r2SCAN+U run on mercury nickel osmium oxide (HgNiOsO6) (P312) finished: atomic volume = 12 Å^3/atom
DFT-r2SCAN run on CoNi15 (P4/mmm) finished: atomic volume = 11 Å^3/atom
r2SCAN+rVV10 run on lithium uranium bromide (LiUBr6) (C2/c) finished: atomic volume = 31 Å^3/atom
r2SCAN+rVV10 run on K5PaTe5 (C2/m) finished: atomic volume = 42 Å^3/atom
DFT-r2SCAN run on Co4PtIn5 intermetallic (P4/mmm) finished: atomic volume = 16 Å^3/atom
DFT-r2SCAN run on potassium hexafluorohafnate (Fm-3m) finished: atomic volume = 17 Å^3/atom
DFT-r2SCAN run on Sc3NiIr2 intermetallic (P4/mmm) finished: atomic volume = 16 Å^3/atom
r2SCAN+rVV10 run on CH5N5O (Fdd2) finished: atomic volume = 9 Å^3/atom
DFT-r2SCAN run on Y4RhSe2S (P2/m) finished: atomic volume = 24 Å^3/atom
DFT-r2SCAN run on neodymium iron silicide (NdFe2Si2) (I4/mmm) finished: atomic volume = 16 Å^3/atom
DFT-r2SCAN run on LaMgAuSn (F-43m) finished: atomic volume = 25 Å^3/atom
DFT-r2SCAN run on magnesium niobium iridium boride (Mg2NbIr5B2) (P4/mbm) finished: atomic volume = 14 Å^3/atom
r2SCAN+rVV10 run on yttrium scandium antimonide (Y2ScSb3) (C2/m) finished: atomic volume = 28 Å^3/atom
r2SCAN+rVV10 run on cesium strontium hydride (Cs4SrH6) (R-3c) finished: atomic volume = 27 Å^3/atom
DFT-r2SCAN run on NbRhAu intermetallic (I4mm) finished: atomic volume = 16 Å^3/atom
DFT-r2SCAN run on FeZn2 intermetallic (I41/amd) finished: atomic volume = 13 Å^3/atom
DFT-r2SCAN run on K2Mg5In3 intermetallic (I4/mmm) finished: atomic volume = 29 Å^3/atom
r2SCAN+rVV10 run on MnN2Se2 (C2/m) finished: atomic volume = 21 Å^3/atom
DFT-r2SCAN run on hafnium ruthenium antimonide (Hf2Ru3Sb2) (R3m) finished: atomic volume = 18 Å^3/atom
DFT-r2SCAN run on Ba3In2 intermetallic (I4/mmm) finished: atomic volume = 45 Å^3/atom
r2SCAN+U run on Ba2Fe3HP6O22 (P-1) finished: atomic volume = 13 Å^3/atom
DFT-r2SCAN run on SrCaPd2 intermetallic (Fm-3m) finished: atomic volume = 24 Å^3/atom
r2SCAN+rVV10 run on Fr4ICl3 (Cmmm) finished: atomic volume = 48 Å^3/atom
DFT-r2SCAN run on Sr3RhIn3Sn2 intermetallic (P-62m) finished: atomic volume = 28 Å^3/atom
DFT-r2SCAN run on MgPt3Zn2 intermetallic (Cmmm) finished: atomic volume = 15 Å^3/atom
DFT-r2SCAN run on Pd6BAs2 (P21/c) finished: atomic volume = 15 Å^3/atom
r2SCAN+rVV10 run on indium niobium telluride (InNb3Te3) (P21/m) finished: atomic volume = 25 Å^3/atom
r2SCAN+U run on cadmium iron fluoride (CdFe2F6) (P42/mnm) finished: atomic volume = 13 Å^3/atom
DFT-r2SCAN run on Fe3Ni12Ga (P4/mmm) finished: atomic volume = 11 Å^3/atom
DFT-r2SCAN run on copper zinc oxide (Cu2ZnO4) (I41/a) finished: atomic volume = 10 Å^3/atom
DFT-r2SCAN run on lanthanum yttrium oxide (La5Y11O24) (P1) finished: atomic volume = 16 Å^3/atom
r2SCAN+U run on CuHBS3O12 (P-1) finished: atomic volume = 12 Å^3/atom